| compound | space group | case | functional | remark | result |
|---|---|---|---|---|---|
| HfPdNiAl | P-3m1 | neutral Pd-on-Hf antisite, 32-atom cell, from the pure elements | rev-vdW-DF2 | doubtful: it includes the strain energy of another functional's geometry | defect formation energy 1.86 eV |
| monoclinic Mg$_3$S$_2$Se | No. 9 | neutral antisite Se on the S sublattice (site 2 of 2), 72-atom cell, from the pure elements | r²SCAN | - | defect formation energy 0.42 eV |
| monoclinic IrSe$_4$Sn | No. 12 | freestanding sheet, 2 layers | rVV10 | - | E$_{vac}$ − E$_F$ 5.80 eV |
| orthorhombic CuPS | No. 62 | (010) surface plane, 3.5 Å film | HSE03 | doubtful: this k-mesh is coarse for a metal | electron affinity 3.90 eV |
| D019 Co$_3$W | No. 194 | - | r²SCAN | - | mean density of states in a window of roughly ±0.4 eV centred on E$_F$ 0.607 states/eV per atom; DOS spin polarization near E$_F$ -2.87 %; max. atomic spin moment m$_s$ 0.731 μ_B |
| trigonal AlS$_3$Si | No. 162 | - | PBEsol | - | directional harmonic mean hole mass ⟨1/m$_h$*⟩⁻¹ 0.488 m_e; modulus of rigidity (Hill average) 44.44 GPa; VRH Young's modulus 109.9 GPa; elastic stiffness coefficient c$_{11}$ 164.6 GPa; elastic stiffness coefficient c$_{12}$ 46.38 GPa; elastic stiffness coefficient c$_{13}$ 33.50 GPa |
| A15 V3Ge | Pm-3n | Cu substituting for V, 1 in 24 | PBEsol | - | substitutional energy 0.51 eV |
| orthorhombic O$_5$RuW | No. 38 | neutral vacancy on the O sublattice (next to 2 Ru and 1 W), 28-atom cell | r²SCAN | - | mean density of states in a window of roughly ±0.4 eV centred on E$_F$ 0.257 states/eV per atom |
| orthorhombic SrSnO$_3$ (strontium stannate) | No. 74 | - | PBEsol | - | onset energy of strong light absorption (abs. coeff. 10/μm) 3.163 eV; optical reflectivity at a wavelength of 589 nm 15.23 %; n(589 nm) 2.280; extinction coefficient κ (λ = 589 nm) 0.003; n(193 nm) 2.460; extinction coefficient κ (λ = 193 nm) 0.754 |
| TiSn2TaS8 | P2/m | sheet, 3 layers | r2SCAN+D3(BJ)-ATM | doubtful | E$_{vac}$ − E$_F$ 5.82 eV |
| monoclinic Fe$_2$Nb$_2$O$_7$ | No. 12 | (110) surface plane, 10.0 Å film | r²SCAN | - | electron affinity 4.20 eV |
| Hf3ZrS6Se2 | Pm | neutral S interstitial, 24-atom cell, from the pure elements | r2SCAN+SOC | doubtful: it includes the strain energy of another functional's geometry | defect formation energy 1.46 eV |
| tetragonal As$_4$BeCdSn$_2$ | No. 82 | (100) surface plane, 14.5 Å film | HSE06 | - | mean nearest-neighbour distance 2.418 angstrom; slab thickness between the outermost nuclei 14.63 angstrom; minimum interatomic distance 2.256 angstrom |
| Au2SeCl2 | P-1 | - | TM | doubtful: the gap is so narrow that the bands may be inverted | average electron effective mass 0.58 m_e |
| monoclinic HfPt$_3$S$_2$Se$_6$ | No. 8 | neutral antisite Se on the S sublattice (next to 1 Hf and 2 Pt), 24-atom cell, from the pure elements | PET-MAD-S 1.6+D3(BJ) (machine-learned potential) | - | defect formation energy 0.27 eV |
| triclinic HINa$_2$S | No. 2 | Bi on the S site, 1 in 6 | BLYP+D3(BJ) | - | calculated widest DOS gap near the Fermi level E$_F$ 1.429 eV; calculated HOMO-LUMO energy gap ΔE$_{HL}$ 0.000 eV |
| tetragonal BiI$_2$O$_2$Y | No. 99 | - | HSE06+D3 | - | calculated smallest valence-to-conduction band gap at the same k-point 3.194 eV |
| tetragonal CRu$_2$YZn$_2$ | No. 123 | Cl on the C site, 1 in 4 | AM05 | - | mean density of states in a window of roughly ±0.4 eV centred on E$_F$ 0.451 states/eV per atom |
| Y4InSnC2 | P-6m2 | - | r²SCAN | - | mean density of states in a window of roughly ±0.2 eV centred on E$_F$ 0.381 states/eV per atom |
| tetragonal BaCa$_2$LaNi | No. 123 | neutral antisite Ca on the La sublattice, 30-atom cell, from the pure elements | HSE06 | doubtful: it includes the strain energy of another functional's geometry | defect formation energy 0.42 eV |
| monoclinic TeS$_2$ (tellurium disulfide) | No. 5 | freestanding sheet, 2 layers | sX-LDA | - | calculated smallest valence-to-conduction band gap at the same k-point 2.412 eV |
| V11Ir | C2/m | neutral V vacancy (site 2 of 5), 24-atom cell, V-rich | PET-OMAD-S (machine-learned potential) | - | defect formation energy 2.68 eV |
| CdTiAlGa | Pmm2 | - | PBEsol | - | volume per atom 16.4 Å^3/atom |
| MgCd3Zn2S6 | P31m | (10-10) surface, 6.0 Å film | MACE-MPA-0+D3(BJ) (machine-learned potential) | - | surface energy 0.54 J m-2 |
| rhombohedral Sr$_3$Bi$_2$ (tristrontium dibismuthide) | No. 167 | neutral vacancy on the Bi sublattice, 30-atom cell, Bi-rich | r2SCAN+rVV10 | doubtful: it includes the strain energy of another functional's geometry | defect formation energy 3.48 eV |
| orthorhombic ordered Mg$_{0.25}$Cd$_{0.75}$O | No. 65 | neutral vacancy on the Mg sublattice, 32-atom cell | TM | doubtful: the moment doesn't fit the electron count, so bands are partly filled on this k-mesh | net μ$_{spin}$ per cell 0.644 μ_B; max. atomic spin moment m$_s$ 0.057 μ_B |
| half-Heusler NiSbTi | - | Pt on the Ni site, 1 in 8 | LDA | doubtful: it includes the strain energy of another functional's geometry | substitutional energy -0.16 eV |
| SnSi6C | P3m1 | - | LDA | doubtful: the k-mesh, or the interpolation on it, may be too coarse | mean density of states in a window of roughly ±0.4 eV centred on E$_F$ 0.153 states/eV per atom |
| tetragonal MoW$_8$ | No. 139 | (110) surface plane, 13.4 Å film | r²SCAN | - | mean density of states in a window of roughly ±0.2 eV centred on E$_F$ 0.614 states/eV per atom |
| FeRh4ZnSnPb | I-4m2 | - | MACE-MPA-0 (machine-learned potential) | - | formation enthalpy -0.23 eV/atom |
| monoclinic CrHO$_2$ | No. 9 | neutral native O interstitial, 32-atom cell, from the pure elements | r²SCAN | - | defect formation energy 3.21 eV |
| monoclinic Fe$_2$NiPd$_3$ | No. 12 | (100) surface plane, 15.8 Å film | PBEsol | - | calculated bandgap energy 0.00 eV |